Calculated properties

Q: What does hybrid DFT (HSE06) give for the intermetallic TaNbSn(100) surface in I4mm (5.3 Å thin film)?
A: The density of states within about 0.2 eV of the Fermi level is 0.727 states/eV per atom.